First-principles data

## TiN(001)/m-HfO2(010)/TiN(001) stack with 3.7 extra O atoms per nm², O atom (bonded to 1 Ti at 1.94 Å and 2 Hf at 2.02 to 2.29 Å; 5.2 Å from the defect's centre; 2.0 Å into the monoclinic HfO2(010) from the electrode's outer plane) at an O vacancy (4.3 Å into the monoclinic HfO2(010) from the electrode's outer plane) in a stack
LAK ΔSCF on r2SCAN geometries results
remark: atoms' shifts narrowly missed their lab check; one small model of the interface; includes a wider rearrangement of the stack; the oxide's binding energies are probably too high
O 1s core-electron binding energy (CEBE) from the Fermi level, with one-line calibration to experiment: 530.33 eV

## hydroxylated α-Al2O3(0001), with 15.3 bridging OH per nm², surface O atom (bonded to H and 2 Al, and to Hf of the adsorbate; donating 2 H bonds to O; level with the adsorbate-free surface's top heavy atom; one of 3 alike) beside intact adsorbed HfCl4, coverage 0.73 per nm²
PBEsol ΔSCF on r2SCAN+rVV10 geometries results
remark: its lab check passed, but had no case like this
O 1s core-electron binding energy (CEBE) from the adsorbate-free substrate's vacuum level on a scale anchored to one measured line: 536.12 eV
oxygen 1s core-electron binding energy shift (ΔCEBE) from the same level in the substrate: 1.78 eV

## OH-terminated amorphous InGaZnO4 (6.9 OH nm⁻²), O atom (bonded to H and C; donating an H bond to O) of intact adsorbed acetic acid, adsorbate coverage of 0.86 per nm²
PBEsol ΔSCF on r2SCAN+rVV10 geometries results
remark: its lab check passed, but had no case like this; one small patch, and a learned potential made the glass; the surface is metastable, as it has a lower form
O 1s core-electron binding energy (CEBE) from the adsorbate-free substrate's vacuum level on a scale anchored to one measured line: 538.19 eV
oxygen 1s core-electron binding energy shift (ΔCEBE) from the same level in the substrate: 3.55 eV

## adsorbate-free Cu (111) facet, O atom (in CO; bonded to C) of reacted COS (split into CO (on Cu) and S (on Cu)), adsorbate coverage of 1.14 per nm²
RPBE ΔSCF on r2SCAN+rVV10 geometries results
remark: its lab check passed, but had no case like this; other products may be lower
O 1s core-level binding energy (CLBE, Fermi-level reference, aligned to one measured peak): 531.40 eV

## Ru(0001), with a quarter layer of O in hcp hollows (2×2), O atom (bonded to C; one of 3 alike) of intact adsorbed W(CO)6, coverage 0.99 per nm²
r2SCAN ΔSCF on r2SCAN+rVV10 geometries results
remark: its lab check passed, but had no case like this; at best metastable, as a reacted form is lower
O 1s core-level binding energy (CLBE, Fermi-level reference, aligned to one measured peak): 532.89 eV

## adsorbate-free Rh (111) facet, O atom (bonded to C and Si, and to Rh of the surface; one of 3 alike) of intact adsorbed Si(OEt)4, adsorbate coverage of 1.01 per nm²
r2SCAN ΔSCF on r2SCAN+rVV10 geometries results
remark: its lab check passed, but had no case like this; the hole is probably overscreened in this small cell
O 1s core-level binding energy (CLBE, Fermi-level reference, aligned to one measured peak): 532.86 eV

## hydroxylated MgO(111) (13.1 bridging OH/nm²), surface O atom (bonded to H and 3 Mg, and to O of the adsorbate; donating 2 H bonds to O; 0.2 Å above the adsorbate-free surface's top heavy atom) beside adsorbed atomic O, adsorbate coverage of 1.09 per nm²
r2SCAN ΔSCF on r2SCAN+rVV10 geometries results
remark: at best metastable, as a reacted form is lower; less sure, as electrons probably drifted into a level that the hole pulls down
O 1s core-electron binding energy (CEBE) from the adsorbate-free substrate's vacuum level on a scale anchored to one measured line: 536.55 eV
oxygen 1s core-electron binding energy shift (ΔCEBE) from the same level in the substrate: 4.32 eV
final-state term of ΔEB(O 1s) relative to the substrate peak: 0.43 eV

## Ir(111) slab with a p(2×2) array of O adatoms in threefold fcc positions (¼ monolayer), surface O atom (bonded to Ir, and to C of the adsorbate; 0.8 Å above the adsorbate-free surface's top heavy atom) beside intact adsorbed CoCp(CO)2, adsorbate coverage of 0.98 per nm²
RPBE ΔSCF on r2SCAN+rVV10 geometries results
remark: its lab check passed, but had no case like this; partly dissociated, with a bond stretched by over 18%; at best metastable, as a reacted form is lower; a bond of the surface opens
O 1s core-level binding energy (CLBE, Fermi-level reference, aligned to one measured peak): 530.30 eV

## bare (110) surface of rutile SnO2, surface O atom (bonded to 2 Sn; level with the surface's top heavy atom; one of 6 alike)
HSE06 ΔSCF on r2SCAN+rVV10 geometries results
remark: its lab check passed, but had no case like this
oxygen 1s ionisation energy referred to the vacuum level and calibrated against one measured line: 535.42 eV
oxygen 1s core-electron binding energy shift (ΔCEBE) from the same level in the substrate: -1.59 eV

## bare monoclinic HfO2(001), surface O atom (bonded to 2 Hf, and to Mo of the adsorbate; 0.1 Å above the adsorbate-free surface's top heavy atom) beside reacted MoO2Cl2 (split into ClMoO2 (on Hf and O) and Cl (on Hf)), coverage 0.95 per nm²
r2SCAN ΔSCF on r2SCAN+rVV10 geometries results
remark: its lab check passed, but had no case like this; the surface is metastable, as it has a lower form; other products may be lower
O 1s core-electron binding energy (CEBE) from the adsorbate-free substrate's vacuum level on a scale anchored to one measured line: 536.29 eV
oxygen 1s core-electron binding energy shift (ΔCEBE) from the same level in the substrate: 0.24 eV
initial-state component of the O 1s binding energy shift with respect to the substrate line: 0.28 eV
final-state term of ΔEB(O 1s) relative to the substrate peak: -0.04 eV

## OH-terminated amorphous SiO2 (4.1 OH nm⁻²), surface O atom (bonded to Si, and to Ga of the adsorbate; level with the adsorbate-free surface's top heavy atom; one of 2 alike) beside the adsorbed product of the step O-H* + O-GaEt2* → (O)2GaEt* + C2H6 (earlier: GaEt3 binds at O-H and loses Et as C2H6), adsorbate coverage of 0.69 per nm²
PBEsol ΔSCF on r2SCAN+rVV10 geometries results
remark: its lab check passed, but had no case like this; one small patch, and a learned potential made the glass; the surface is metastable, as it has a lower form; the product may have lower forms
O 1s core-electron binding energy (CEBE) from the adsorbate-free substrate's vacuum level on a scale anchored to one measured line: 537.35 eV
oxygen 1s core-electron binding energy shift (ΔCEBE) from the same level in the substrate: -0.81 eV

## amorphous Ta2O5 film with TiN(001) top and bottom electrodes, O atom (bonded to 2 Ta at 1.93 to 2.17 Å and 1 Ti at 2.21 Å; 2.2 Å into the amorphous Ta2O5 from the electrode's outer plane) in a stack
r2SCAN ΔSCF results
remark: atoms' shifts narrowly missed their lab check; one small model of the interface; the oxide's binding energies are probably too high
O 1s core-electron binding energy (CEBE) from the Fermi level, with one-line calibration to experiment: 531.08 eV

## fluorinated β-Ga2O3(010), with 2.9 terminal F and 8.7 bridging F per nm², surface O atom (bonded to 3 Ga; 1.6 Å below the surface's top heavy atom; one of 4 alike)
r2SCAN ΔSCF on r2SCAN+rVV10 geometries results
remark: its lab check passed, but had no case like this; the surface is metastable, as it has a lower form
oxygen 1s ionisation energy referred to the vacuum level and calibrated against one measured line: 537.50 eV
oxygen 1s core-electron binding energy shift (ΔCEBE) from the same level in the substrate: -0.37 eV
initial-state component of the O 1s binding energy shift with respect to the substrate line: -0.51 eV
final-state term of ΔEB(O 1s) relative to the substrate peak: 0.14 eV

## m-HfO2(001) between two Ti3AlC(001) contacts, O atom (bonded to 3 Hf at 2.04 to 2.24 Å; 4.7 Å into the monoclinic HfO2(001) from the electrode's outer plane) in a stack
PBEsol ΔSCF on r2SCAN geometries results
remark: atoms' shifts narrowly missed their lab check; one small model of the interface; the stack's own moments are left out; the oxide's binding energies are probably too high
O 1s core-electron binding energy (CEBE) from the Fermi level, with one-line calibration to experiment: 531.58 eV

## pristine CoSi2(111) terminated by a complete Si–Co–Si triple layer, O atom (bonded to C, and to Si of the surface) of intact adsorbed CF3COOH, adsorbate coverage of 0.91 per nm²
RPBE ΔSCF on r2SCAN+rVV10 geometries results
remark: its lab check passed, but had no case like this; at best metastable, as a reacted form is lower
O 1s core-level binding energy (CLBE, Fermi-level reference, aligned to one measured peak): 531.81 eV

## TiN(001)/m-ZrO2(010)/TiN(001) stack with 5.5 extra O atoms per nm², O atom (bonded to 4 Zr at 2.16 to 2.46 Å; 2.8 Å from the defect's centre; 4.4 Å into the monoclinic ZrO2(010) from the electrode's outer plane) at Cl on O's site (2.1 Å into the monoclinic ZrO2(010) from the electrode's outer plane) in a stack
LAK ΔSCF on r2SCAN geometries results
remark: atoms' shifts narrowly missed their lab check; one small model of the interface; the oxide's binding energies are probably too high
O 1s core-electron binding energy (CEBE) from the Fermi level, with one-line calibration to experiment: 530.51 eV

## bare cubic TaN(100), distorted, O atom (bonded to Ta of the surface) of reacted O3 (split into 3 × O (on Ta)), coverage 0.65 per nm²
RPBE ΔSCF on r2SCAN+rVV10 geometries results
remark: its lab check passed, but had no case like this; the thin slab distorts; the surface is metastable, as it has a lower form; the slab is probably too thin, so it may be 0.4 eV off; other products may be lower
O 1s core-level binding energy (CLBE, Fermi-level reference, aligned to one measured peak): 529.90 eV

## bare TiN(100) surface, O atom (in O3Ru; bonded to Ru, and to Ti of the surface; one of 3 alike) of the adsorbed product of the step RuO4 → RuO3* + O*, adsorbate coverage of 0.86 per nm²
RPBE ΔSCF on r2SCAN+rVV10 geometries results
remark: its lab check passed, but had no case like this; may be in another magnetic state; the product may have lower forms
O 1s core-level binding energy (CLBE, Fermi-level reference, aligned to one measured peak): 529.39 eV

## hydroxylated (-111) surface of monoclinic ZrO2 with 4.5 bridging OH groups per nm², surface O atom (bonded to H and Zr, and to Si of the adsorbate; donating an H bond to Cl; 0.5 Å above the adsorbate-free surface's top heavy atom) beside reacted SiMe3Cl (split into C3H9Si (on O) and Cl (on Zr)), adsorbate coverage of 0.75 per nm²
r2SCAN ΔSCF on r2SCAN+rVV10 geometries results
remark: its lab check passed, but had no case like this; other products may be lower
O 1s core-electron binding energy (CEBE) from the adsorbate-free substrate's vacuum level on a scale anchored to one measured line: 537.20 eV
oxygen 1s core-electron binding energy shift (ΔCEBE) from the same level in the substrate: 2.54 eV
initial-state component of the O 1s binding energy shift with respect to the substrate line: 1.36 eV
final-state term of ΔEB(O 1s) relative to the substrate peak: 1.18 eV

## bare Si(100) slab with p(2×2) dimer buckling, O atom (bonded to H and C) of intact adsorbed hexafluoroacetylacetone (enol), adsorbate coverage of 0.85 per nm²
HSE06 ΔSCF on r2SCAN+rVV10 geometries results
remark: its lab check passed, but had no case like this
O 1s core-electron binding energy (CEBE) from the adsorbate-free substrate's vacuum level on a scale anchored to one measured line: 537.92 eV

## non-crystalline Al2O3 layer over a non-crystalline In3GaZn2O8 underlayer, mean line of the regular O atoms inside the amorphous In3GaZn2O8 in a stack
HSE06 ΔSCF results
remark: one small model of the interface
ECL(O 1s) − E_VBM(a-In3GaZn2O8) on a binding-energy scale calibrated to one measured line: 527.79 eV

## amorphous HfO2 on single-layer WS2, mean line of the regular O atoms inside the amorphous HfO2 in a stack
r2SCAN ΔSCF on HSE06+D3(BJ) geometries results
remark: one small model of the interface
core-level O 1s binding energy (from the valence band maximum of monolayer WS2, calibrated to one measured line): 529.04 eV

## bare Mo(110), O atom (bonded to C and Si, and to 2 Mo of the surface) of intact adsorbed Si(OEt)4, coverage 0.89 per nm²
r2SCAN ΔSCF on r2SCAN+rVV10 geometries results
remark: its lab check passed, but had no case like this; partly dissociated, with a bond stretched by over 18%
O 1s core-level binding energy (CLBE, Fermi-level reference, aligned to one measured peak): 532.01 eV

## β-Si3N4(0001) with 6.0 OH and 6.0 NH per nm², surface O atom (bonded to H and Si; accepting an H bond from N, donating an H bond to N; level with the surface's top heavy atom; one of 9 alike)
PBEsol ΔSCF on r2SCAN+rVV10 geometries results
remark: its lab check passed, but had no case like this; the surface is metastable, as it has a lower form
oxygen 1s ionisation energy referred to the vacuum level and calibrated against one measured line: 537.80 eV